Calculated properties

Task: estimate the rSCAN result for Li3LuBr6 (space group R3).
Answer: calculated band gap 5.0 eV